Simulation summary

amorphous Si3N4 film surface with NH2 and NH site densities of 4.3 and 4.3 nm⁻², respectively, Hf(NO3)4 adsorbed on a full inhibitor layer of acetic acid (bound by AcOH + NH2* → C2H3O2* + NH3; 4.3 per nm²), 1.16 nm² cell | r²SCAN+rVV10 (remark: not checked against measurements; one patch of a glass that a learned potential made; the slab has a lower form) | adsorption energy for molecular (undissociated) adsorption, negative if favourable: -1.35 eV
pristine W(110), tetrakis(ethylmethylamido)hafnium adsorbed on a full inhibitor layer of acetic acid (bound by AcOH → C2H3O2* + ½ H2; 7.4 per nm²), 1.48 nm² cell | optB88-vdW//r²SCAN+rVV10 (remark: not checked against measurements) | adsorption energy for molecular (undissociated) adsorption, negative if favourable: -0.89 eV
Mo(CO)5* on a-HfO2 (6.7 OH/nm², formed via Mo(CO)6 → Mo(CO)5* + CO), H2 adsorbed, 1.19 nm² cell | r²SCAN+rVV10 (remark: not checked against measurements; one patch of a glass that a learned potential made) | adsorption energy for molecular (undissociated) adsorption, negative if favourable: -0.11 eV
α-cristobalite SiO2(101) with 4.9 OCH3 per nm², butanethiol adsorbed, 1.63 nm² cell | HSE06-D3(BJ)//r²SCAN+rVV10 (remark: not checked against measurements) | adsorption energy for molecular (undissociated) adsorption, negative if favourable: -0.51 eV
bare TiN(100), MoCl5 adsorbed on a full inhibitor layer of methanethiol (bound by MeSH → CH3S* + ½ H2; 6.2 per nm²), 1.78 nm² cell | optB88-vdW//r²SCAN+rVV10 (remark: not checked against measurements; it binds more strongly between the inhibitors; its electronic state is in doubt; the adsorbed precursor is ionized, so this holds only at about one per cell) | adsorption energy for molecular (undissociated) adsorption, negative if favourable: -1.39 eV
pristine Cu(111), SiH2I2 adsorbed on a full inhibitor layer of aniline (bound by aniline → C6H6N* + ½ H2; 5.4 per nm²), less one molecule per cell,, 1.48 nm² cell | r²SCAN+rVV10 (remark: not checked against measurements) | adsorption energy for molecular (undissociated) adsorption, negative if favourable: -0.37 eV
pristine Co(0001), MoOF4 adsorbed, 0.84 nm² cell | r²SCAN+rVV10 (remark: the adsorbed molecule has a nearly broken bond) | adsorption energy for molecular (undissociated) adsorption, negative if favourable: -1.82 eV
a-Al2O3 with an OH site density of 7.2 sites/nm², Mo(C6H6)2 adsorbed on a full inhibitor layer of bis(dimethylamino)dimethylsilane (bound by SiMe2(NMe2)2 + H* → SiC4H12N* + C2H7N; 1.8 per nm²), 1.11 nm² cell | rev-vdW-DF2//r²SCAN+rVV10 (remark: not checked against measurements; a structure isn't fully relaxed; one patch of a glass that a learned potential made; the slab has a lower form) | adsorption energy for molecular (undissociated) adsorption, negative if favourable: -0.56 eV
pristine Mo(110), Mo(CO)6 adsorbed on a full inhibitor layer of butanethiol (bound by BuSH → C4H9S* + ½ H2; 5.9 per nm²), less one molecule per cell,, 1.54 nm² cell | optB88-vdW//r²SCAN+rVV10 (remark: not checked against measurements) | adsorption energy for molecular (undissociated) adsorption, negative if favourable: -0.49 eV
amorphous MoO3 with 4.1 OH per nm² (a model of molybdenum's native oxide), H2 adsorbed, 1.46 nm² cell | rev-vdW-DF2//r²SCAN+rVV10 (remark: not checked against measurements; one patch of a glass that a learned potential made) | adsorption energy for molecular (undissociated) adsorption, negative if favourable: -0.12 eV
Cu2O(100) with 5.6 bridging OH per nm² (a model of copper's native oxide), carrying the product of O-H* + RuO4 → O-RuO3(OH)*, H2 adsorbed, 1.43 nm² cell | rev-vdW-DF2//r²SCAN+rVV10 (remark: not checked against measurements; the precursor's own reaction is doubtful) | adsorption energy for molecular (undissociated) adsorption, negative if favourable: -0.08 eV
pristine Ru(0001), TiCl4 adsorbed on a full inhibitor layer of bis(dimethylamino)dimethylsilane (bound by SiMe2(NMe2)2 → SiC6H17N2* + ½ H2; 1.9 per nm²), less one molecule per cell,, 1.57 nm² cell | r²SCAN+rVV10 (remark: not checked against measurements) | adsorption energy for molecular (undissociated) adsorption, negative if favourable: -3.52 eV
amorphous TiO2 with 4.1 OH per nm², tetrakis(dimethylamido)hafnium adsorbed on a full inhibitor layer of acetylacetone (enol) (bound by Hacac + OH* → C5H7O2* + H2O; 2.0 per nm²), less one molecule per cell,, 1.46 nm² cell | HSE06-D3(BJ)//r²SCAN+rVV10 (remark: not checked against measurements; one patch of a glass that a learned potential made) | adsorption energy for molecular (undissociated) adsorption, negative if favourable: -1.86 eV
Si(100) (2×1) reconstructed surface with every dimer atom capped by one H, methoxo(methyl)bis(methylcyclopentadienyl)hafnium adsorbed, 1.18 nm² cell | ωB97M-V//r²SCAN+rVV10 (remark: not checked against measurements) | adsorption energy for molecular (undissociated) adsorption, negative if favourable: -0.85 eV
clean CoSi2(111) whose top three atomic planes are Si, Co and Si, in that order, H2 adsorbed, 1.10 nm² cell | RPBE//r²SCAN+rVV10 (remark: not checked against measurements) | adsorption energy for molecular (undissociated) adsorption, negative if favourable: 0.00 eV
amorphous Si2N2O (1.7 NH2/nm², 3.4 OH/nm², 3.4 NH/nm²), methylsilane adsorbed, 1.18 nm² cell | r²SCAN+rVV10 (remark: not checked against measurements; one patch of a glass that a learned potential made; the slab has a lower form) | adsorption energy for molecular (undissociated) adsorption, negative if favourable: -0.40 eV